DFT results

| compound | symmetry | theory | remark | average altermagnetic spin splitting (HSE06) [eV] |
|---|---|---|---|---|
| Mg4Ni2PtO8 | I4/mmm | a study of an altermagnet's splitting in HSE06 (with r²SCAN's k-mesh correction) | from a coarse k-mesh | 0.083 |
| tetragonal As4FMn4Ta | I-4, no. 82 | a test of r²SCAN+rVV10's magnetic order (no splitting calculated) | - | 0.000 |
| monoclinic F3HMn2 | Cc, no. 9 | a test of r²SCAN+U's magnetic order (no splitting calculated) | - | 0.000 |
| hexagonal CsMnF3 | P63/mmc | DFT-HSE06 | - | 0.000 |
| elpasolite CoF6NaRb2 | - | a test of r²SCAN+U's magnetic order (no splitting calculated) | - | 0.000 |
| orthorhombic Cs2MnS2 | Ibam, no. 72 | a test of r²SCAN+rVV10's magnetic order (no splitting calculated) | - | 0.000 |
| monoclinic Li2O6RuTa | Pc, no. 7 | a study of an altermagnet's splitting in HSE06 (with r²SCAN's k-mesh correction) | - | 0.032 |
| monoclinic CoMnO5P | C2/c, no. 15 | a study of an altermagnet's splitting in HSE06 (with r²SCAN's k-mesh correction) | from a coarse k-mesh | 0.062 |